[GW (G0W0 from r²SCAN)] CuNiGe3O8 in Cm, -2.25% biaxial strain in the (100) plane (remark: doubtful): calculated band gap = 3.74 eV
[DFT-HSE06] radium telluride (RaTe₂) in C2/c: calculated band gap = 1.08 eV
[AM05] Mg₂Pd₂Al intermetallic in Immm, uniaxial [001] strain of +1.5%: calculated band gap = 0.00 eV
[HSE12] sodium osmium fluoride (NaOsF₆) in R3̄m: calculated band gap = 4.24 eV
[HISS+SOC] AuCu₅ intermetallic in P6̄2m, keeping the AuZn₅ lattice: calculated band gap = 0.00 eV
[optB88-vdW] TiPtZnIn intermetallic in F4̄3m, keeping the TiNiZnIn lattice: calculated band gap = 0.00 eV
[DFT-HSE06] SrO in P63/mmc, started as P63/mmc: calculated band gap = 3.93 eV; vs observed: SrO (Fm-3m): band gap 5.7 eV
[BEEF-vdW] WNbCu₃Al₃ intermetallic in P4mm: calculated band gap = 0.00 eV